Calculated properties

Calculations on PdBa₄P₂ (space group I4̄2d) (600 K) with r2SCAN+rVV10 yield a median mean free path of heat carriers of 11 nm, a median speed of heat-carrying phonons of 1.6 km/s and a median relaxation time τ of the heat carriers of 6.1 ps.
With DFT (r2SCAN), we obtain for SrZnSbF (space group P4/nmm) (at 300 K) (remark: These force constants put the top of the spectrum at 290 cm⁻¹, where frozen waves give 316, so the fit is doubtful) a median mean free path of heat carriers of 12 nm, a median speed of heat-carrying phonons of 1.8 km/s and a median relaxation time τ of the heat carriers of 6.1 ps.
Calculations on D019 GaMn₃ (space group P6₃/mmc) (600 K) with DFT (r2SCAN) yield a median mean free path of heat carriers of 5.5 nm, a median speed of heat-carrying phonons of 2.0 km/s and a median relaxation time τ of the heat carriers of 3.0 ps.
Calculations on NiSnO3 (space group R-3) (at 600 K) with r2SCAN+U yield a median mean free path of heat carriers of 44 nm, a median speed of heat-carrying phonons of 3.4 km/s and a median relaxation time τ of the heat carriers of 9.8 ps.
With DFT (r2SCAN), we obtain for iridarsenite (IrAs₂) (600 K) a median mean free path of heat carriers of 65 nm, a median speed of heat-carrying phonons of 2.8 km/s and a median relaxation time τ of the heat carriers of 20 ps.
Calculations on Cr₄MgSe₈ (space group F4̄3m) (300 K) with DFT (r2SCAN) yield a median mean free path of heat carriers of 61 nm, a median speed of heat-carrying phonons of 1.8 km/s and a median relaxation time τ of the heat carriers of 27 ps.
Calculations on SrHI (space group P4/nmm) (300 K) with r2SCAN+rVV10 yield a median mean free path of heat carriers of 12 nm, a median speed of heat-carrying phonons of 1.7 km/s and a median relaxation time τ of the heat carriers of 7.3 ps.
Calculations on GaAlTe2 (space group P-6m2) (at 600 K) with r2SCAN+rVV10 yield a median mean free path of heat carriers of 45 nm, a median speed of heat-carrying phonons of 1.8 km/s and a median relaxation time τ of the heat carriers of 21 ps.
Calculations on Gd₃La₁₃O₂₄ (space group C2) (600 K) with DFT (r2SCAN) yield a median mean free path of heat carriers of 41 nm, a median speed of heat-carrying phonons of 2.5 km/s and a median relaxation time τ of the heat carriers of 12 ps.
Calculations on Ba₂TeS (space group P6₃/mmc) (600 K) with r2SCAN+rVV10 yield a median mean free path of heat carriers of 9.0 nm, a median speed of heat-carrying phonons of 1.8 km/s and a median relaxation time τ of the heat carriers of 5.3 ps.
With DFT (r2SCAN), we obtain for RhMnSrO₆ (space group P312) (600 K) a median mean free path of heat carriers of 7.2 nm, a median speed of heat-carrying phonons of 2.7 km/s and a median relaxation time τ of the heat carriers of 2.9 ps.
With r2SCAN+U, we obtain for ZnNiScO4 (space group C2/c) (at 600 K) a median mean free path of heat carriers of 48 nm, a median speed of heat-carrying phonons of 3.6 km/s and a median relaxation time τ of the heat carriers of 12 ps.